Simulation summary

In$_{4}$CoCu$_{11}$S$_{16}$ in P$\bar{4}$m2, #115 by r²SCAN+rVV10 → bulk modulus 83 GPa
CeBaN$_{2}$ in P6$_{3}$/mmc, #194 by r²SCAN → bulk modulus 114 GPa
HgBaS$_{2}$ in I4/mcm, #140 by PBEsol → bulk modulus 52 GPa
Ag$_{3}$IO$_{6}$ in C2/m, #12 by r²SCAN → bulk modulus 80 GPa
silicon carbide (SiC) in R$\bar{3}$m, #166 by r²SCAN → bulk modulus 222 GPa; vs experimental value: SiC (3C, F-43m): bulk modulus 218 GPa (XRD)
Sc15Sb17S48 in P1 by r²SCAN → bulk modulus 53 GPa
Au$_{6}$Pd$_{4}$Po$_{4}$Te$_{7}$ in C2/m, #12 by r²SCAN+rVV10 → bulk modulus 88 GPa
NiTa$_{4}$C$_{4}$ in I4/m, #87 by PBEsol → bulk modulus 234 GPa
TiBaSb in P4/nmm, #129 by r²SCAN → bulk modulus 24 GPa
IrHo$_{6}$O$_{12}$ in R$\bar{3}$, #148 by r²SCAN → bulk modulus 163 GPa
RhCuSe$_{4}$ in P2$_{1}$/c, #14 by r²SCAN → bulk modulus 91 GPa
hexagonal perovskite barium nickelate by r²SCAN+U → bulk modulus 99 GPa